Simulation summary

At the r²SCAN level, orthorhombic Y3GaO6 (Cmc21) shows a lattice thermal conductivity along the most conductive direction at 300 K (r2SCAN) of 7.23 W/m-K.
According to r²SCAN, monoclinic AlNbO4 (C2/m) has a lattice thermal conductivity along the most conductive direction at 300 K (r2SCAN) of 21.16 W/m-K.
At the r²SCAN level, tetragonal Zn2SiTe4 (I-4) (temperature: 300) shows a lattice thermal conductivity along the most conductive direction at 300 K (r2SCAN) of 5.92 W/m-K, an isotopically pure average lattice thermal conductivity at 300 K (r2SCAN, BTE) of 5.53 W/m-K, a 4-phonon to total scattering rate ratio for heat-carrying modes (phonon BTE, r2SCAN, 300 K) of 8.2 %, a Λ at κ_cum/κL = 0.5 (r2SCAN phonon BTE, 300 K) of 79.1 nm, a κL along a at 300 K (BTE, r2SCAN) of 5.92 W/m-K and a b-axis lattice thermal conductivity at 300 K from the Boltzmann transport equation with r2SCAN of 5.92 W/m-K.
At the r²SCAN level, orthorhombic SrZrO3 (Pnma) shows a lattice thermal conductivity along the most conductive direction at 300 K (r2SCAN) of 3.90 W/m-K.
At the r²SCAN level, orthorhombic MgZn2Te3 (Imm2) (temperature: 300) shows a lattice thermal conductivity along the most conductive direction at 300 K (r2SCAN) of 14.38 W/m-K, an isotopically pure average lattice thermal conductivity at 300 K (r2SCAN, BTE) of 13.98 W/m-K, a 4-phonon to total scattering rate ratio for heat-carrying modes (phonon BTE, r2SCAN, 300 K) of 19.4 %, a Λ at κ_cum/κL = 0.5 (r2SCAN phonon BTE, 300 K) of 409.9 nm, a κL along a at 300 K (BTE, r2SCAN) of 14.38 W/m-K and a b-axis lattice thermal conductivity at 300 K from the Boltzmann transport equation with r2SCAN of 13.15 W/m-K.
At the r²SCAN level, Ca3TeO6 (P21/c) shows a lattice thermal conductivity along the most conductive direction at 300 K (r2SCAN) of 3.43 W/m-K.
At the r²SCAN level, orthorhombic BeSiN2 (Pna21) shows a lattice thermal conductivity along the most conductive direction at 300 K (r2SCAN) of 146.64 W/m-K.